Calculated properties

- C-type La2O3: DFT-PBE (remark: doubtful: it includes the strain energy of another functional's geometry) formation energy -3.4 eV/atom; vs experiment: La2O3 (P-3m1): formation enthalpy = -1800 kJ/mol (298 K)